According to DFT-PBEsol, B1 ScSb has an electronic density of states near the Fermi level (within about 0.2 eV) of 0.183 states/eV per atom and a mean magnitude of the group velocity on the Fermi surface of 7.003 10⁵ m/s. At the DFT-HSE06 level, rhombohedral SnIn2MnO6 [R3] ((10-10) in-plane biaxial strain of +3%, no out-of-plane cell relaxation) shows a computed electronic band gap of 1.39 eV. At the PET-OMat-S (machine-learned potential) level, tetragonal EuHCl [P4/nmm] (uniaxial [110] strain of +0.5%) shows a mean atomic volume of 18.9 A^3/atom. According to DFT-PBEsol, trigonal Sm2CN2O2 [P-3m1] has a mean atomic volume of 14.5 A^3/atom.